DFT results

Compound  System  Functional  Remark  Highest occupied level of the slab's upper half (relative to vacuum) [eV]  Lowest unoccupied level of the slab's upper half (relative to vacuum) [eV]
Ge(100) 2×1 with both atoms of every dimer bearing one Cl  in-plane supercell area: 1.28 nm2  HSE06//r²SCAN+rVV10  -  -6.65  -4.92
hydroxylated, reconstructed tetragonal SrTiO3(001) with a SrO termination, twofold Sr-bridging OH and lattice OH, after adsorbing 1.7 HCl per nm²  in-plane supercell area: 1.21 nm2  r²SCAN+rVV10  a rebuilt layer, which a real surface needn't reach  -5.88  -3.28